{"compound": "NaSc2CuO4", "space_group": "C2/m", "method": "DFT (PBE)", "electron effective mass [electron masses]": 0.65}